Simulation summary

formula, symmetry, case, observed, theory, remark, result
CaIrO3-type MgSiO₃, -, +2.4% uniaxial strain along [100], "unstrained MgSiO3 (enstatite, Pbca): band gap 8.8 eV (300 K, normal-incidence specular reflectance)", PBEsol, -, calculated minimum vertical band gap 4.625 eV
In₂SSe₂, No. 9, -, -, PBEsol, -, hole conductivity effective mass (directional harmonic mean) 0.393 m₀; G_Hill 13.69 GPa; Young's modulus E in the Hill approximation 34.41 GPa; Poisson's ratio (Hill) 0.257; polycrystalline P-wave velocity 2.895 km/s
intermetallic TaCoNi₂, No. 59, -, -, SevenNet-l3i5 (machine-learned potential), -, G_Hill 57.98 GPa; Young's modulus E in the Hill approximation 158.7 GPa; relative energy vs. the Amm2 polymorph 7.00 meV/atom; Poisson's ratio (Hill) 0.369; polycrystalline P-wave velocity 4.789 km/s; polycrystalline shear wave velocity 2.183 km/s
MgCN₂, No. 194, -, -, TASK, -, calculated energy band gap 5.1 eV
Ca₂LuPd₇P₃ (calcium lutetium palladium phosphide), No. 119, -, -, r2SCAN, -, C33 189.5 GPa; C44 47.51 GPa; Poisson's ratio (Hill) 0.337; polycrystalline P-wave velocity 4.837 km/s; polycrystalline shear wave velocity 2.400 km/s; Debye temperature from elastic wave velocities 309.5 K
InSbTe₃, No. 35, -, -, HSE06+D3(BJ), -, calculated energy band gap 0.0 eV
2H-WSe₂, -, -, band gap 1.2 eV (layer-type), DD-RSH-CAM, -, calculated energy band gap 1.5 eV
Au3BrI2, Imm2, -, -, HSE06, -, calculated energy band gap 1.0 eV
Hf4ZrSnN8, Amm2, +2.4% uniaxial strain along [010], -, PBEsol, -, average volume per atom 12 Å3/atom
C₆H₆O₇, No. 19, at 1.5 GPa, -, TASK, -, calculated energy band gap 5.4 eV
Rb₂MoOCl₅, No. 107, +2% biaxial strain in the (110) plane, -, DD-r2SCANH, -, total magnetic moment per atom 0.1 Bohr magnetons per atom
Ga₃AlSe₂S₂, No. 156, -, -, HSEsol, -, calculated energy band gap 2.1 eV
ordered Sn₀.₅Si₀.₃₇₅Ge₀.₁₂₅, No. 156, -0.75% biaxial strain in the (0001) plane, -, optB88-vdW, -, calculated minimum vertical band gap 0.167 eV
MoTe2, P-6m2, at 2 GPa, -, r2SCAN+rVV10, doubtful: two programs disagree under rev-vdW-DF2, hole conductivity effective mass (directional harmonic mean) 1.804 m₀
Ag2VPO6, C2/m, -, -, GLLB-SC, doubtful, electron band mass 4.56 m₀
intermetallic Co₂Ni₃Pd₃, No. 10, -, -, EAM (force field), -, average volume per atom 13 Å3/atom
Mo₂WGe₂ (molybdenum tungsten germanide), No. 127, -, -, r2SCAN+SOC, -, calculated energy band gap 0.0 eV
Li₃BiO₄ (lithium bismuth oxide), No. 121, -, -, r2SCAN, doubtful, hole conductivity effective mass (directional harmonic mean) 1.158 m₀
TiBi₂FeO₆ (titanium bismuth iron oxide), No. 148, -, -, LAK, -, calculated energy band gap 0.5 eV
MoCrGaC, P-3m1, -, -, r2SCAN, -, average DOS within approximately ±0.2 eV of the Fermi level 0.691 states/eV per atom
KAlTe₂ (potassium aluminum telluride), No. 71, -, -, r2SCAN, -, calculated energy band gap 1.6 eV
CrFeH (chromium iron hydride), No. 51, -, -, PBEsol, -, bulk modulus K 289 GPa
Sr₆TeS₄Se, No. 12, at 0.5 GPa, -, HSE06, -, calculated minimum vertical band gap 3.316 eV; hole conductivity effective mass (directional harmonic mean) 0.510 m₀
intermetallic VAg₈, No. 139, -, -, r2SCAN, doubtful: two programs disagree under PBEsol, reflectivity at 589 nm 75.22 %; optical constant k at λ = 589 nm 4.179; refractive index n (λ = 193 nm) 0.982; optical constant k at λ = 193 nm 1.448